First-principles data

compound & symmetry & case & theory & result & lab value \\
\hline
Co$_{2}$InSe$_{4}$ & Pmn2$_{1}$ & - & DFT-r2SCAN & ρ 5.31 g cm⁻³; energy relative to the most stable decomposition products 114 meV atom⁻¹; crystal binding energy relative to isolated atoms 3.48 eV/atom; electronic density of states at the Fermi level N(E$_{F}$) 0.79 per eV per atom & - \\
Na2BeO2 & Ibam & - & DFT-r2SCAN & ρ 2.85 g cm⁻³; energy relative to the most stable decomposition products -13 meV atom⁻¹; crystal binding energy relative to isolated atoms 4.40 eV/atom & - \\
Gd$_{3}$CuO$_{6}$ & P$\bar{1}$ & - & DFT-r2SCAN & ρ 7.85 g cm⁻³; energy relative to the most stable decomposition products 14 meV atom⁻¹; crystal binding energy relative to isolated atoms 6.27 eV/atom & - \\
Tl$_{2}$ZnSiTe$_{4}$ & I$\bar{4}$2m & - & r2SCAN+rVV10 & ρ 6.95 g cm⁻³; crystal binding energy relative to isolated atoms 3.00 eV/atom & - \\
LiSi$_{2}$N$_{3}$ & Cc & - & DFT-r2SCAN & ρ 3.08 g cm⁻³; crystal binding energy relative to isolated atoms 5.45 eV/atom & - \\
Sr$_{2}$CoIrO$_{6}$ & P$\bar{1}$ & - & r2SCAN+U & ρ 7.05 g cm⁻³; energy relative to the most stable decomposition products -26 meV atom⁻¹ & - \\
ZrTiAs & P4/nmm & - & DFT-r2SCAN & ρ 6.70 g cm⁻³; energy relative to the most stable decomposition products -80 meV atom⁻¹; crystal binding energy relative to isolated atoms 5.51 eV/atom; electronic density of states at the Fermi level N(E$_{F}$) 0.54 per eV per atom & - \\
LiGe$_{2}$N$_{3}$ & Cc & - & DFT-r2SCAN & ρ 4.93 g cm⁻³; crystal binding energy relative to isolated atoms 4.36 eV/atom & - \\
Cs$_{2}$RbBiF$_{6}$ & Fm$\bar{3}$m & - & DFT-PBE & ρ 4.50 g cm⁻³; energy relative to the most stable decomposition products -24 meV atom⁻¹; crystal binding energy relative to isolated atoms 3.81 eV/atom & - \\
NaNiO$_{2}$ & Pmmn & - & r2SCAN+rVV10 & ρ 4.87 g cm⁻³; energy relative to the most stable decomposition products 8 meV atom⁻¹; crystal binding energy relative to isolated atoms 4.37 eV/atom & NaNiO2 (monoclinic low-temperature form, C2/m): density 4.72 g/cm³ \\
ScCuSb & P6$_{3}$mc & - & DFT-PBE & ρ 6.62 g cm⁻³; energy relative to the most stable decomposition products 102 meV atom⁻¹; crystal binding energy relative to isolated atoms 3.98 eV/atom; electronic density of states at the Fermi level N(E$_{F}$) 0.53 per eV per atom & - \\
RbMg$_{2}$AlSe$_{4}$ & I$\bar{4}$2m & - & DFT-r2SCAN & ρ 3.62 g cm⁻³; energy relative to the most stable decomposition products 114 meV atom⁻¹; crystal binding energy relative to isolated atoms 3.54 eV/atom & - \\
GdPd$_{2}$Pb & Fm$\bar{3}$m & - & DFT-r2SCAN & ρ 11.77 g cm⁻³; crystal binding energy relative to isolated atoms 4.46 eV/atom; electronic density of states at the Fermi level N(E$_{F}$) 0.52 per eV per atom & - \\
TmRu$_{3}$B$_{2}$ & P6/mmm & - & DFT-r2SCAN & ρ 10.59 g cm⁻³; energy relative to the most stable decomposition products 22 meV atom⁻¹; electronic density of states at the Fermi level N(E$_{F}$) 0.60 per eV per atom & - \\
ZnGeN$_{2}$ & Pmn2$_{1}$ & - & DFT-PBE & ρ 5.76 g cm⁻³; crystal binding energy relative to isolated atoms 3.88 eV/atom; electronic density of states at the Fermi level N(E$_{F}$) 0.01 per eV per atom & - \\
Na$_{3}$NbO$_{4}$ & P2/c & no spin & DFT-r2SCAN & ρ 3.90 g cm⁻³; crystal binding energy relative to isolated atoms 5.06 eV/atom & Na3NbO4 (form A, monoclinic, C2/m): density 3.84 g/cm³ (X-ray density, Z = 8, X-ray powder diffraction) \\
MnFeAs & P$\bar{6}$2m & - & DFT-PBE & ρ 7.90 g cm⁻³; energy relative to the most stable decomposition products -16 meV atom⁻¹; crystal binding energy relative to isolated atoms 4.11 eV/atom; electronic density of states at the Fermi level N(E$_{F}$) 0.37 per eV per atom & - \\
MgV3O6 & R3 & - & r2SCAN+rVV10 & ρ 4.62 g cm⁻³; electronic density of states at the Fermi level N(E$_{F}$) 0.199 per eV per atom & - \\
ZrTiCo$_{2}$ & Fm$\bar{3}$m & - & DFT-r2SCAN & ρ 7.12 g cm⁻³; energy relative to the most stable decomposition products 40 meV atom⁻¹; crystal binding energy relative to isolated atoms 5.28 eV/atom; electronic density of states at the Fermi level N(E$_{F}$) 0.54 per eV per atom & - \\
KMn$_{2}$HS$_{2}$ & P4/mmm & - & DFT-r2SCAN & ρ 3.23 g cm⁻³; energy relative to the most stable decomposition products 64 meV atom⁻¹; crystal binding energy relative to isolated atoms 3.51 eV/atom & - \\
Tb6IrGa & I222 & - & DFT-r2SCAN & ρ 9.34 g cm⁻³; energy relative to the most stable decomposition products 90 meV atom⁻¹ & - \\
Rb$_{3}$Au$_{3}$Sb$_{2}$ & R$\bar{3}$m & - & r2SCAN+rVV10 & ρ 7.02 g cm⁻³; energy relative to the most stable decomposition products -35 meV atom⁻¹; crystal binding energy relative to isolated atoms 2.95 eV/atom & - \\
Cr$_{2}$CCl$_{2}$ & P$\bar{3}$m1 & - & r2SCAN+rVV10 & ρ 4.23 g cm⁻³; crystal binding energy relative to isolated atoms 4.44 eV/atom & - \\
Ba$_{2}$Ca$_{5}$ & I4/mmm & - & DFT-r2SCAN & ρ 2.27 g cm⁻³; crystal binding energy relative to isolated atoms 2.04 eV/atom & - \\
Tl$_{4}$SnSe$_{2}$S$_{2}$ & P$\bar{1}$ & - & r2SCAN+rVV10 & ρ 7.11 g cm⁻³; energy relative to the most stable decomposition products 10 meV atom⁻¹; crystal binding energy relative to isolated atoms 3.20 eV/atom & - \\
NiPdF6 & Fm-3m & - & r2SCAN+U & ρ 3.96 g cm⁻³; energy relative to the most stable decomposition products 91 meV atom⁻¹ & - \\
K$_{2}$CS$_{3}$ & C2/c & - & DFT-r2SCAN & ρ 1.91 g cm⁻³; energy relative to the most stable decomposition products 119 meV atom⁻¹; crystal binding energy relative to isolated atoms 3.71 eV/atom & - \\
Fe$_{2}$O$_{3}$ & Ibca & - & r2SCAN+U & ρ 5.07 g cm⁻³ & Fe2O3 (α (hematite), R-3c): density 5.26 g/cm³ \\
H$_{3}$B$_{7}$O$_{9}$ & R3 & - & DFT-PBE & ρ 0.70 g cm⁻³; energy relative to the most stable decomposition products 24 meV atom⁻¹; crystal binding energy relative to isolated atoms 5.99 eV/atom & - \\
Li$_{2}$GeVO$_{5}$ & P4/nmm & - & r2SCAN+U & ρ 3.78 g cm⁻³; energy relative to the most stable decomposition products 0 meV atom⁻¹ & - \\
vacancy-ordered double perovskite Cs2WCl6 & Fm-3m & - & r2SCAN+U & ρ 3.90 g cm⁻³; energy relative to the most stable decomposition products -70 meV atom⁻¹ & - \\
CsMnF$_{6}$ & Pa$\bar{3}$ & - & r2SCAN+U & ρ 3.61 g cm⁻³; energy relative to the most stable decomposition products 55 meV atom⁻¹ & - \\